{"formula": "Zr4N3", "sg": "I4/mmm", "case": "neutral C interstitial, 35-atom cell, N-rich", "xc": "OFR2", "remark": "doubtful: it includes the strain energy of another functional's geometry", "formation energy [eV]": -2.73}
{"formula": "Sc2Ni12P7", "sg": "P-6, hexagonal", "case": "neutral Sc vacancy (18-fold site), vs. pure elements, 42 atoms/cell", "xc": "PBEsol", "formation energy [eV]": 3.79}